DFT results

Task: estimate the r2SCAN result for Al1 Be1 Nd3 S7 (space group P63, no. 173).
Answer: crystal density 4.44 g/cm^3 and energy relative to competing phases 70 meV atom⁻¹

Task: estimate the r2SCAN result for Cs1 P3 Pa2 (space group P-3m1, no. 164).
Answer: crystal density 6.89 g/cm^3, energy relative to competing phases 21 meV atom⁻¹, cohesive energy per atom 5.07 eV/atom and total DOS at the Fermi energy 0.85 per eV per atom